Calculated properties

1. extra Si atom at an interstitial site near the SiO₂/Si₃N₄ interface, 6.6 Å into the amorphous Si3N4 from interface 2, bonded to 4 N at charge +4, bonded to 1 H + 2 N + 1 Si at charge -2: HSE06 (remark: one site in one model; its rebonding leaves an atom further out short of a bond; the defect moves or rebonds away from this site; not converged with the cell's size; this method missed its lab check) effective correlation energy U (charge +2) 1.55 eV, effective correlation energy U (charge +1) -0.42 eV
2. AlH(CH₃)₂* → Al(CH₃)₂* + H* on Cl-precovered Al/Sc-terminated Al₃Sc(111) (8.6 Cl/nm²), 1.16 nm² cell: optB88-vdW//rev-vdW-DF2 (remark: the same calculation in rev-vdW-DF2 missed its lab check on clean surfaces' barriers; the saddle has no imaginary mode on a rigid slab; the layer rearranges into a higher form than its reference, and a lower one may exist) activation barrier from the adsorbed reactant 0.06 eV
3. amorphous gallium-zinc oxide (1:5 Ga:Zn), Ga atom (neighbours O at 1.81, 1.82, 1.88 and 1.90 Å; nearest metal Zn at 2.83 Å; 3.18 Å from the defect) at an O vacancy (charge +1; the missing O was bonded to 1 Ga and 3 Zn; nearest metals Ga at 1.7 Å, Zn at 2.0 Å, Zn at 2.6 Å, Zn at 2.8 Å and Ga at 3.2 Å): r2SCAN (remark: not checked against measurements; a learned potential made the glass; this method's Ga and In couplings were 30 to 70% too small in two measured radicals; the isotropic part lacks core polarization; this form is never the stable one in HSE06) isotropic ⁶⁹Ga hyperfine coupling -24.3 MHz, principal ⁶⁹Ga hyperfine value (smallest in size) -23.3 MHz, principal ⁶⁹Ga hyperfine value (middle in size) -24.5 MHz, principal ⁶⁹Ga hyperfine value (largest in size) -25.3 MHz
4. HfO2 on Si(001), added N atom (bonded to 3 Si at 1.83 to 1.86 Å; 1.0 Å into the Si from the interface) at a Si dangling bond (backed by three Si) with N in place of the Si (charge 0; 1.0 Å into the Si from the interface) in a stack: r2SCAN ΔSCF on HSE06 geometries (remark: atoms' shifts narrowly missed their lab check; one small model of the interface) core-level N 1s binding energy (from the valence band maximum of Si, calibrated to one measured line) 397.30 eV
5. reaction Mo((CH₃)₃CN)2(N(CH₃)₂)2* → Mo((CH₃)₃CN)2(N(CH₃)₂)* + N(CH₃)₂* on Mo(110) precovered with 4.6 CO per nm², 1.75 nm² cell: harmonic transition-state theory on r2SCAN+rVV10//rev-vdW-DF2 (remark: the same calculation in rev-vdW-DF2 missed its lab check on clean surfaces' barriers; may be too fast, as any rise to the separated fragments isn't counted) log10 of the forward rate constant in s⁻¹ (200 °C) 5.3, log10 of the forward rate constant in s⁻¹ (300 °C) 6.6, log10 of the forward rate constant in s⁻¹ (400 °C) 7.6
6. initially bare rutile SnO2(110), after adsorbing 14.0 H per nm², reaction H(g) → H(surface), 1.29 nm² cell: rev-vdW-DF2//r2SCAN+rVV10 (remark: not checked against measurements; a rebuilt layer, which a real surface needn't reach; electrons probably enter the slab's conduction band, so it's sensitive to the cell and method; sensitive to the slab's thickness) mean reaction energy (from zero up to this coverage) -2.94 eV
7. bare W(110), surface W atom (bonded to H and 10 W, and to C of the adsorbate; level with the adsorbate-free surface's top heavy atom) beside the adsorbed product of the step Cu(acac)2 → Cu(acac)* + acac*, coverage 0.88 per nm²: r2SCAN+rVV10 (remark: the product may have lower forms) bond length W-H 2.06 Å, shortest bond length W-W 2.65 Å, longest bond length W-W 3.19 Å, bond length W-C (to the adsorbate) 2.48 Å
8. diamond cubic elemental silicon [Fd-3m, #227], nearest-neighbor B_Si–Au_Si pair, net spin 2 μB at charge 0 and 3 μB at charge -1: HSE06 (remark: the spin is unsure; the pair isn't bound at some charges; such energies were too low in their lab check) vertical emission energy if radiative (electron capture at charge 0) 0.48 eV, vertical photoionization energy (electron release from charge -1) 0.66 eV, vertical emission energy if radiative (hole capture at charge -1) 0.48 eV, vertical photoionization energy (hole release from charge 0) 0.66 eV
9. amorphous indium gallium zinc oxide with an atomic ratio of In:Ga:Zn = 5:1:6, O atom (of a hydroxyl; neighbours In at 2.23 Å (which has 6 O), In at 2.30 Å (6 O), In at 2.48 Å (6 O); H at 0.974 Å; 0.97 Å from the defect) at interstitial H (charge +1; as a hydroxyl; nearest metals In at 2.6 Å, Zn at 2.7 Å, In at 2.8 Å, In at 2.8 Å and Ga at 2.9 Å): HSE06 on r2SCAN geometries (remark: such values missed their lab check; a learned potential made the glass) quadrupole coupling C_Q of ¹⁷O -5.70 MHz, field-gradient asymmetry η 0.43
10. interfacial Ni at coincident Cu(111)/Ti(0001), one solute atom per 0.66 nm², matched at 4:3 surface cells, rotated by 30°, Ti strained by -0.6% and -0.6%: PBEsol (remark: the same calculation in r2SCAN missed its lab check; an idealized interface, with no sites tried inside the Ti; the conductor would break within itself first) Rice-Wang change in the work of separation per solute atom (negative if embrittling) (solute on the Cu fracture surface) 0.32 eV
11. WF₆/monoclinic ZrO₂(001) adsorption system, bare surface, coverage 0.93 per nm², intact: HSE06-D3//r2SCAN+rVV10 (remark: not checked against measurements; the surface is metastable, as it has a lower form; at best metastable, as a reacted form is lower in r2SCAN+rVV10; a bond of the surface opens) adsorption energy (negative if bound) -3.45 eV
12. gas-phase reaction of Sn(CH₃)₄ with CH₃C(O)OH to form Sn(CH₃C(O)O)(CH₃)₃ by proton transfer and CH₄ elimination: CCSD(T)//ωB97X-D3(BJ) reaction enthalpy at 298 K -92.6 kJ/mol
13. Zn₃MgSe₄ [P-43m, #215], Crᵢ defect, an ordered alloy: r2SCAN with HSE06 band edges (remark: a lower state may be missing) zero phonon line (electron capture at charge +2) 1.85 eV, relaxation energy (electron capture at charge +2) 0.56 eV, emission width at 300 K (electron capture at charge +2) 0.41 eV
14. (111) surface of aluminum, initially bare, with 14.5 fluorine atoms added per square nanometer, recoil ejection of F from the surface, kick along the outward normal to the F atom, which has 1 F-Al bond to the surface and is outermost, 0.83 nm² cell at 0 K, one trajectory after a recoil of 8.851 eV: r2SCAN molecular dynamics greatest force pulling the F back 4.45 eV/Å, rise of the F at the greatest force 0.54 Å, angle of its flight from the normal (as the F comes clear) 16 degrees, kinetic energy of its lateral motion (as the F comes clear) 0.14 eV, kinetic energy of the slab (as the F comes clear) 0.51 eV, largest displacement in the slab (as the F comes clear) 0.46 Å
15. elemental tantalum [Im-3m, #229], randomly placed Sb atoms on Ta sites, 3.0 per 100 lattice sites, atoms at rest, averaged over directions: LDA + Kubo-Greenwood on PBEsol geometries residual resistivity 20.0 μΩ cm, residual resistivity per defect concentration 6.7 μΩ cm per % of sites
16. gas-phase reaction Ru(C2H5)Cp(CO)2 + Si(O)(OSiH3)2 → Ru(OSi(OSiH3)2(CH2CH3))Cp(CO)2, second reactant: a molecular model of a silanone, which is an Si=O; surface modeled: silica: ωB97X-D3(BJ) Hirshfeld charge on the Ru in the product 0.41 e, Hirshfeld charge on the Si at the reaction site in the product 0.47 e